DFT results

diamond cubic silicon, substitutional bismuth atom next to a substitutional sulfur atom, C3v-symmetric defect, net charge +1 by HSE06 at r2SCAN's lattice → S–Si separation averaged over 3 neighbours of the defect's sulfur atom (64-site supercell, single-k-point sampling) 2.297 angstrom